Calculated properties

RbAlO₂ (#227)
functional: r2SCAN+rVV10
formation energy: -2.81 eV/atom

HgBeSe₂ (#122)
functional: r2SCAN+rVV10
formation energy: -0.57 eV/atom

TmAu₄ (#87)
functional: r2SCAN meta-GGA
formation energy: -0.66 eV/atom

Y₃CuO₆ (#2)
functional: r2SCAN+U
formation energy: -3.12 eV/atom

Pd₅InAs (#123)
functional: GGA-PBEsol
formation energy: -0.51 eV/atom

V₅Cr (#65)
functional: r2SCAN meta-GGA
formation energy: 0.02 eV/atom

weberite-type La₃TaO₇ (#63)
functional: r2SCAN+rVV10
formation energy: -3.70 eV/atom

LaAu7Zn5 (Imm2)
functional: r2SCAN meta-GGA
formation energy: -0.40 eV/atom

stannite Ag2CdGeSe4 (I-42m)
functional: HSE06+D3
formation energy: -0.34 eV/atom

bcc Y, nonmagnetic calculation
functional: r2SCAN+rVV10
formation energy: 0.14 eV/atom

zircon-type YVO₄
functional: r2SCAN meta-GGA
formation energy: -3.29 eV/atom

Zr₄ON₄ (#12)
functional: r2SCAN meta-GGA
formation energy: -2.03 eV/atom

TbGeO₃Cl (#12)
functional: r2SCAN meta-GGA
formation energy: -2.62 eV/atom

ordered AlAs₀.₅P₀.₅ (#115)
functional: r2SCAN meta-GGA
formation energy: -0.68 eV/atom

Bi₄SiSe₇ (#164)
functional: r2SCAN+rVV10
formation energy: -0.33 eV/atom

W₂O₅ (#10)
functional: r2SCAN+U
formation energy: -2.08 eV/atom
experiment: W2O5 (phase not stated): formation enthalpy -337.9 kcal/mol (298 K)

Ca7Ir16VO48 (P1)
functional: r2SCAN meta-GGA
formation energy: -1.37 eV/atom

Mn4FeAl5 (P4/mmm)
functional: r2SCAN meta-GGA
formation energy: -0.30 eV/atom

MoN₁₆S₁₅F₄₈ (#8)
functional: HSE06+D3
formation energy: -0.91 eV/atom

Ac₂S₃ (#62)
functional: r2SCAN meta-GGA
formation energy: -2.54 eV/atom

NiTeO₄ (#14)
functional: r2SCAN meta-GGA
formation energy: -1.12 eV/atom

Sc₁₆Zr₄₈C (#139), nonmagnetic calculation
functional: r2SCAN meta-GGA
formation energy: 0.04 eV/atom

Ag4Cu4Al8Te15Se (P1)
functional: HSEsol
formation energy: -0.49 eV/atom

YPb2 (I4/mmm)
functional: r2SCAN meta-GGA
formation energy: -0.30 eV/atom
experiment: YPb2 (phase not stated): formation enthalpy -111.7 kJ/mol (direct isoperibol calorimetry)

Cs₁₂Pb₁₁SiBr₂₄Cl₁₂ (#1)
functional: r2SCAN meta-GGA
formation energy: -1.55 eV/atom

Na₃TcN₃ (#14)
functional: r2SCAN meta-GGA
formation energy: -0.39 eV/atom

Ta₅GaSn₂ (#140)
functional: GGA-PBEsol
formation energy: -0.15 eV/atom

LaTi₇O₁₆ (#71)
functional: r2SCANh
formation energy: -3.21 eV/atom

Hg24Cd7TiSe32 (Cm)
functional: r2SCAN+rVV10
formation energy: -0.35 eV/atom

Nb2SnB (P63/mmc)
functional: r2SCAN meta-GGA
formation energy: -0.48 eV/atom

Rb₂BaNb₂O₇ (#139)
functional: r2SCAN meta-GGA
formation energy: -2.86 eV/atom

Zn2Sc2O5 (R3m)
functional: r2SCAN+rVV10
formation energy: -2.81 eV/atom